First-principles data

* monoclinic hafnium dioxide in P2$_1$/c, magnesium at the hafnium position neighboring strontium at the hafnium position: PBE0 (remark: the host may rearrange around Mg_Hf–Sr_Hf(-2)) metastable ε(2-/3-) − E$_v$ 2.69 eV
* beta-Ga2O3 in C2/m, Al on Ga's site next to a vacancy of O: DFT (r2SCAN) metastable ε(+/0) − E$_v$ 1.32 eV